Simulation summary

TaN, (11-20)-oriented slab, thickness ≈ 9 Å, V substituted for the outermost Ta / DFT (PBEsol) / ⟨dNN⟩ 2.098 Å / distance between the outermost atomic planes 6.906 Å / separation between a replacement atom and the closest atom in the rest of the thin film 1.958 Å
ThCoSi3 (100) surface (space group I4mm, No. 107), 12.4 Å thick / DFT (r2SCAN) / ⟨dNN⟩ 2.402 Å / film thickness measured between the outermost atomic centers 10.62 Å / smallest interatomic separation 2.173 Å
CdZnSeTe (11-20) surface (space group P3m1, No. 156), 6.4 Å thick / DFT (PBEsol) / ⟨dNN⟩ 2.517 Å / film thickness measured between the outermost atomic centers 4.973 Å / smallest interatomic separation 2.394 Å
NbCo3 (space group P63/mmc), (0001) surface, 6.2 Å film / DFT (PBE) / ⟨dNN⟩ 2.491 Å / film thickness measured between the outermost atomic centers 4.064 Å / smallest interatomic separation 2.443 Å